{"compound": "V2AgPd5", "space_group": "I4/mmm", "method": "LDA", "remark": "not the ground state", "magnetic moment [μB per atom]": 0.4}
{"compound": "TiRhAs", "space_group": "F-43m", "method": "MS2", "calculated band gap [eV]": 1.1}
{"compound": "Cu2Co2PtNi", "space_group": "P4/mmm", "system": "-1% biaxial strain in the (001) plane", "method": "PBEsol", "magnetic moment [μB per atom]": 0.7}
{"compound": "NbMo5", "space_group": "P4/mmm", "method": "PBEsol", "volume [Å³ per atom]": 16}